DFT results

We ran PBEsol on ordered Ge₀.₅Si₀.₅O₂ (C2/m, monoclinic) and found that its minimum nearest-neighbour distance is 1.765 Å.
We ran PBE on Ga₂GeSiO₇ (Cm, monoclinic) and found that its minimum nearest-neighbour distance is 1.610 Å.
We ran PBEsol on ScInN2 (C2/m) and found that its minimum nearest-neighbour distance is 2.211 Å.
When Sr₂PdZnSi₆ (Cm, monoclinic) is calculated with PBE, the minimum nearest-neighbour distance is 2.447 Å.